Simulation summary

monoclinic CaZnSi2O6 (space group C2/c, no. 15) / r2SCAN meta-GGA / theoretical lowest direct bandgap: 4.94 eV
trigonal NaPbScCl6 (space group P-31c, no. 163) / HSE06 hybrid DFT / theoretical lowest direct bandgap: 5.02 eV / theoretical band-gap energy (incl. SOC): 4.70 eV / theoretical minimum direct band gap with spin-orbit coupling: 4.70 eV
triclinic CaAgF5 (space group P-1, no. 2) / HSE06 hybrid DFT / theoretical lowest direct bandgap: 2.19 eV
ZnAs2 (space group P43212) / HSE06 hybrid DFT / theoretical lowest direct bandgap: 1.80 eV / theoretical band-gap energy (incl. SOC): 1.72 eV [expt.: ZnAs2 (P21/c): band gap 0.92 eV]
rhombohedral Y2Co2O7 (space group R-3, no. 148) / r2SCAN+U / theoretical lowest direct bandgap: 1.22 eV
monoclinic Rb3La2PrTe6 (space group C2/m, no. 12) / r2SCAN+rVV10 (remark: 4f levels left out) / theoretical lowest direct bandgap: 2.18 eV
monoclinic HoP5 (space group P2_1/m, no. 11) / GW (G0W0 from r2SCAN) (remark: 4f levels left out) / theoretical lowest direct bandgap: 1.35 eV / quasiparticle renormalization factor Z at the VBM: 0.76 / renormalisation factor Z at the conduction-band minimum: 0.78
monoclinic CsC2AsH6Se2 (space group C2/c, no. 15) / HSE06 hybrid DFT / theoretical lowest direct bandgap: 3.43 eV / theoretical band-gap energy (incl. SOC): 3.39 eV